First-principles data

According to r2SCAN meta-GGA, Ba(N3)Br in P4/nmm, no. 129 has a net magnetic moment of 0.00 μB/atom.